Formula & Space group & Method & EFG tensor eigenvalue V$_{zz}$ for Pt [×10²¹ V/m²] & Pt-site field-gradient asymmetry parameter \\
\hline
Nb3Rh2Pt & P4/mmm & r2SCAN meta-GGA & -8.51 & 0.00 \\
Pt$_4$Sc$_3$Ca & P4/mmm & r2SCAN meta-GGA & 4.22 & 0.58 \\